Simulation summary

compound & space group & method & electronic dielectric constant with a scissor shift to the HSE06 band gap & static dielectric constant with the band gap corrected to the HSE06 value \\
\hline
LaHSe & P63/mmc & PBEsol, with the gap widened to HSE06's & 7.1 & 14.5 \\